First-principles data

- Nb2W2MoS10, sheet: vdW-DF-cx WF 5.94 eV
- PbSnGeTe4, sheet: DFT-PBE (remark: doubtful) WF 5.08 eV
- PtZrSe3Te, two-dimensional crystal: DFT-PBEsol (remark: doubtful) WF 4.57 eV
- AlGaCdS4, sheet, on the lattice of AlGaMgS4: DFT-r2SCAN (remark: doubtful) WF 6.75 eV
- C, sheet, -1.5% biaxial strain in its plane: DFT-PBEsol (remark: doubtful) WF 4.18 eV
- Sn2ZrHfSe8, two-dimensional crystal, strained -1.5% along both in-plane axes: DFT (LDA) WF 5.87 eV
- PtSeTe, two-dimensional crystal: PBE+SOC (remark: doubtful) WF 4.92 eV
- CrCoS2Br2, two-dimensional crystal: DFT (LDA) (remark: doubtful) WF 5.62 eV
- VHf2Se6, two-dimensional crystal, strained -1% along both in-plane axes: WC WF 5.47 eV
- NbSe2, two-dimensional crystal: DFT-PBEsol WF 5.58 eV
- AsGaSe2Te, two-dimensional crystal, strained +1.5% along both in-plane axes: DFT-PBEsol (remark: doubtful) WF 5.41 eV
- Si, two-dimensional crystal: DFT-PBE WF 4.75 eV
- Sn2SeTe3, two-dimensional crystal, at the lattice parameters of W2SeTe3: DFT-PBEsol (remark: doubtful) WF 5.05 eV
- GeSSe, two-dimensional crystal, uniaxial strain ε_yy = -2.4%, y in-plane and ⊥ shortest lattice vector: DFT-PBE (remark: doubtful) WF 5.48 eV
- WSn3S4Se4, two-dimensional crystal, at the lattice parameters of Mo3WS4Se4: DFT (LDA) (remark: doubtful) WF 4.94 eV
- Zr2HfSnTe8, sheet, -0.8% biaxial strain in its plane: DFT-PBEsol WF 5.06 eV
- In2Sb2Se3Te3, two-dimensional crystal, at the lattice parameters of Bi2Sb2Se3Te3: DFT (LDA) (remark: doubtful) WF 5.65 eV
- PbTiPBr, two-dimensional crystal, at the lattice parameters of ZrPbPBr: DFT-HSE06 (remark: doubtful: this k-mesh is coarse for a metal) WF 4.34 eV
- TiZrWS6, two-dimensional crystal: DFT (LDA) WF 5.76 eV
- ZrSeTe, sheet, +1.5% biaxial strain in its plane: DFT-PBEsol WF 4.94 eV
- WZrS2Se2, two-dimensional crystal: optB88-vdW (remark: doubtful) WF 5.32 eV
- MnPS3, two-dimensional crystal: DFT-PBEsol (remark: not the ground state; doubtful) WF 5.11 eV
- AlPd4RuI2, two-dimensional crystal: DFT-PBE WF 4.78 eV
- TaTeSe, two-dimensional crystal: DFT-PBEsol WF 5.01 eV
- NiSBr, sheet, on the lattice of CrSBr: DFT-HSE06 (remark: doubtful: this k-mesh is coarse for a metal) WF 5.44 eV
- ReWO6, two-dimensional crystal: DFT-PBE (remark: doubtful) WF 6.88 eV
- MoHfTe4, two-dimensional crystal, strained -0.8% along both in-plane axes: LAK WF 5.25 eV
- VZrSe2Te2, two-dimensional crystal, strained +0.8% along both in-plane axes: PW91 (remark: doubtful) WF 4.85 eV
- GeBi2Se2Te2, sheet, +2% uniaxial strain in its plane, at right angles to a shortest lattice vector, other dimensions held: DFT-r2SCAN (remark: doubtful) WF 4.63 eV
- ZrHfSe2Te2, two-dimensional crystal: DFT (LDA) (remark: doubtful) WF 5.05 eV
- SnZrS2Se2, two-dimensional crystal: optB88-vdW WF 6.14 eV
- ReTeSe, sheet: DFT-r2SCAN WF 4.20 eV